DFT results

According to r2SCAN+rVV10, a 180° wall with an (110) wall plane in the polar o-phase (Pca2_1) of ZrO$_{2}$ (a twin that exchanges a and b, by the operation (b,-a,-c)) has a mean Zr bond length inside a domain of 2.160 Å, an average zirconium bond length at the domain wall of 2.186 Å and a d$_{mean}$(Zr) at the domain-wall-motion transition state of 2.232 Å.